wurtzite GaN with Er on 33.3% of the cation sites, stress-free, one quasi-random Ga32Er16N48 cell by LDA (remark: not checked against measurements) → a-axis lattice constant 3.352 Å, unit-cell edge c 5.238 Å